Q: What does r2SCAN+rVV10 give for the sodium lead bismuth oxide NaPbBiO3 (space group P21/m)?
A: The in-plane conduction-band effective mass is 0.68 mₑ, the electron effective mass for density of states calculations is 1.7 mₑ, the electron effective density of states (Nc) at room temperature is 5.4e+19 cm⁻³, the splitting between the lowest and second-lowest conduction bands is 0.35 eV, the mh is 2.8 mₑ and the in-plane hole mass is 2.8 mₑ.

Task: estimate the DFT (r2SCAN) result for the Sc-Mg-Pd compound Sc3Mg2Pd4 (space group P-3m1).
Answer: Sc 3d contribution to N(EF) in states per eV per Sc atom 1.29 and Pd 4d contribution to N(EF) in states per eV per Pd atom 0.20

Q: What does r2SCAN+rVV10 give for the gadolinium iodide GdI (space group R-3m)?
A: The formation energy is -1.12 eV per atom.

Q: What does r2SCAN+U give for the bismuth zinc iron oxide Bi2ZnFeO6 (space group R3)?
A: The mean atoms-in-molecules (AIM) charge on Bi is 2.05 e, the mean atoms-in-molecules (AIM) charge on Zn is 1.37 e, the mean atoms-in-molecules (AIM) charge on Fe is 1.89 e and the mean atoms-in-molecules (AIM) charge on O is -1.23 e.

Q: What does DFT (r2SCAN) give for the sodium lead mercury fluoride Na2PbHgF8 (space group P2/m)?
A: The formation energy is -2.32 eV per atom.

Task: estimate the r2SCAN+rVV10 result for C12H12N4O4Zn (space group P-1).
Answer: 11 component of the elastic stiffness tensor in Voigt notation 17.9 GPa, 12 component of the elastic stiffness tensor in Voigt notation 11.9 GPa, 13 component of the elastic stiffness tensor in Voigt notation 11.6 GPa, 22 component of the elastic stiffness tensor in Voigt notation 26.2 GPa, 23 component of the elastic stiffness tensor in Voigt notation 11.9 GPa and 33 component of the elastic stiffness tensor in Voigt notation 15.5 GPa

Q: What does DFT (r2SCAN) give for the strontium silver chromium selenide SrAgCrSe3 (space group P21/m)?
A: The site-averaged Cr spin moment (incl. induced contributions) is 3 μB.

Q: What does DFT (r2SCAN) give for Fe3Al2Si (space group P-3m1)?
A: The absorption cross section per unit volume of a small sphere in water from 400 to 700 nm is 18 μm²/μm³ and the absorption cross section per unit volume of a small sphere in water from 700 to 1350 nm is 7.0 μm²/μm³.

Q: What does DFT (r2SCAN) give for EuIrGe3 (space group I4mm)?
A: The Vzz at the Eu nucleus is 2.94 ×10²¹ V/m², the quadrupole asymmetry parameter for europium is 0.01, the size of the Eu NMR quadrupolar coupling CQ is 64.3 MHz and the frequency of the uppermost Eu NQR line is 19.3 MHz.

Q: What does DFT (r2SCAN) give for the strontium palladium platinum oxide Sr2PdPtO6 (space group R-3)?
A: The slope of Eg versus pressure is 8.8 meV/GPa, the calculated band gap volume deformation potential is -1.43 eV, the calculated aV (lowest direct gap) is -1.57 eV and the bulk modulus is 162 GPa.

Task: estimate the DFT (r2SCAN) result for the Ca-Y-Mg-Zn compound CaYMgZn (space group P4mm).
Answer: Ca 3d contribution to N(EF) in states per eV per Ca atom 0.64, Y 4d contribution to N(EF) in states per eV per Y atom 1.01 and Zn 3d contribution to N(EF) in states per eV per Zn atom 0.010

Q: What does DFT (r2SCAN) give for the Pd-Pt-Sn compound Pd12Pt6Sn (space group R-3)?
A: The maximum ρλ over the transport axes is 12.4 ×10⁻¹⁶ Ω m² and the degree of transport spin polarisation is 7 %.

Task: estimate the DFT (r2SCAN) result for Y5As4P (space group I4/m).
Answer: interband contribution to ε2 at 3 eV 9.4 and interband contribution to ε2 at 5 eV 9.2

Q: What does DFT (r2SCAN) give for the Pt-Cu-Zn compound PtCu3Zn6 (space group P21/m)?
A: The calculated electronic band gap Eg with SOC included is 0.00 eV.

Task: estimate the DFT (r2SCAN) result for Sc4Ni2ZnGa (space group R-3m).
Answer: absorption cross section per unit volume of a small sphere in water from 400 to 700 nm 15 μm²/μm³ and absorption cross section per unit volume of a small sphere in water from 700 to 1350 nm 13 μm²/μm³

Task: estimate the r2SCAN+rVV10 result for the La-Rh-Ag-Bi compound La2RhAgBi4 (space group P-4m2).
Answer: theoretical density 10.1 g/cm^3

Q: What does r2SCAN+U give for NaCa2PuF8 (space group I4/mmm)?
A: The formation energy is -4.03 eV per atom.

Task: estimate the r2SCAN shifted to the HSE06 gap result for Li2Ag4P6O18·2H2O (space group P-1).
Answer: RI at 589 nm (47° from the c axis) 1.63, refractive index at 589 nm for light polarized at 4° to b 1.65 and 589 nm refractive index along an indicatrix axis inclined at 36° to a 1.67

Task: estimate the DFT (r2SCAN) result for the Sc-Mg-Ag compound ScMg2Ag (space group I4/mmm).
Answer: hyperbolic window width 0.00 eV and average imaginary part of the interband relative permittivity (800–2500 nm) 41

Q: What does r2SCAN+rVV10 give for C13H15NO4Zn (space group P-1)?
A: The mean atoms-in-molecules (AIM) charge on N is -1.36 e, the mean atoms-in-molecules (AIM) charge on H is 0.09 e, the mean atoms-in-molecules (AIM) charge on Zn is 1.38 e, the mean atoms-in-molecules (AIM) charge on C is 0.28 e and the mean atoms-in-molecules (AIM) charge on O is -1.25 e.

Q: What does r2SCAN+rVV10 give for Ba2Ca2BiSbSe (space group I4mm)?
A: The formation energy is -1.49 eV per atom.

Task: estimate the DFT (r2SCAN) result for the Ni-Cu-Zn compound Ni5Cu2Zn2 (space group C2/m).
Answer: mean atoms-in-molecules (AIM) charge on Ni -0.11 e, mean atoms-in-molecules (AIM) charge on Cu -0.02 e and mean atoms-in-molecules (AIM) charge on Zn 0.28 e

Q: What does r2SCAN+U give for chromium(III) tantalate (space group P21/c)?
A: The size of the Ta NMR quadrupolar coupling CQ is 1828 MHz and the frequency of the uppermost Ta NQR line is 392 MHz.

Q: What does DFT (r2SCAN) give for Na2UTe2O10 (space group C2/m)?
A: The electron effective mass for density of states calculations is 29 mₑ, the electron effective density of states (Nc) at room temperature is 3.9e+21 cm⁻³, the splitting between the lowest and second-lowest conduction bands is 0.00 eV, the mh is 12 mₑ, the m*_DOS,h is 17 mₑ and the valence band effective density of states Nv at room temperature is 1.8e+21 cm⁻³.

Task: estimate the DFT (r2SCAN) result for the Ti-Cu-Sn compound TiCuSn2 (space group P4/nmm).
Answer: Cu–Sn nearest-neighbor distance 2.60 Å, nearest-neighbour Sn–Sn distance 2.88 Å and Ti–Sn nearest-neighbor distance 2.95 Å

Task: estimate the DFT (r2SCAN) result for the La-Ni-Pt-Zn compound LaNiPtZn (space group R3m).
Answer: La 5d orbital occupancy per atom 2.3, occupied La 5d band centre relative to EF -2.60 eV, La 4f orbital occupancy per atom 0.2, occupied La 4f band centre relative to EF -2.06 eV, Ni 3d orbital occupancy per atom 9.0 and occupied Ni 3d band centre relative to EF -1.46 eV

Task: estimate the DFT (r2SCAN) result for the Ti-Ir-Cu compound Ti6Ir5Cu (space group Cmmm).
Answer: Ti–Ir nearest-neighbor distance 2.64 Å and Ti–Cu nearest-neighbor distance 2.67 Å

Q: What does DFT (r2SCAN) give for Sc2Ge5 (space group Pmmn)?
A: The maximum ρλ over the transport axes is 42.8 ×10⁻¹⁶ Ω m².

Q: What does DFT (r2SCAN) give for the Mn-Cr-Al compound Mn2CrAl (space group P4/mmm)?
A: The interband contribution to ε2 at 3 eV is 16 and the interband contribution to ε2 at 5 eV is 9.5.

Q: What does DFT (r2SCAN) give for the magnesium rhodium silicide Mg3Rh5Si2 (space group P4/mbm)?
A: The Rh 4d orbital occupancy per atom is 8.7, the occupied Rh 4d band centre relative to EF is -2.69 eV, the Si 3p orbital occupancy per atom is 2.8 and the occupied Si 3p band centre relative to EF is -4.70 eV.

Task: estimate the r2SCAN+rVV10 result for C8H7N5O2 (space group P-1).
Answer: ⟨V_Bader⟩(C) 9.6 Å3, ⟨V_Bader⟩(H) 6.1 Å3, ⟨V_Bader⟩(O) 16.6 Å3 and ⟨V_Bader⟩(N) 11.6 Å3

Q: What does DFT (r2SCAN) give for the Ca-Au-Ga-Al compound CaAuGaAl2 (space group I4mm)?
A: The 11 component of the elastic stiffness tensor in Voigt notation is 139 GPa, the 12 component of the elastic stiffness tensor in Voigt notation is 31.0 GPa, the 13 component of the elastic stiffness tensor in Voigt notation is 64.7 GPa, the 33 component of the elastic stiffness tensor in Voigt notation is 140 GPa, the 44 component of the elastic stiffness tensor in Voigt notation is 45.4 GPa and the 66 component of the elastic stiffness tensor in Voigt notation is 44.2 GPa.